We ran PBEsol on r2SCAN+rVV10 geometries on a free-standing (101) film of 6 cation layers cut from tetragonal (P42/nmc) ZrO2 (indexed on a 3.6 × 3.6 × 5.2 Å cell, with 2 H2O taken up on each face, doped with 1 Sr for Zr and 1 O vacancy per 45 Å² cell, dopants in the second cation layer) (remark: not checked against measurements; includes a lasting rearrangement of the host) and found that its solution energy with chemical potentials set by B1 SrO and m-ZrO2 is -0.426 eV per Sr.